Simulation summary

## wurtzite BeO (P6_3mc, #186), defect pair of a boron atom occupying a beryllium lattice site and a fluorine atom occupying an oxygen lattice site (B(Be)–F(O)), C1-symmetric defect with net charge -2
r2SCAN results
d(B–O) at the defect (104-atom host supercell, 1 k-point): 1.462 Å
d_min(F–Be) at the defect (104-atom host supercell, 1 k-point): 1.493 Å
total magnetic moment (spin contribution): 0 μB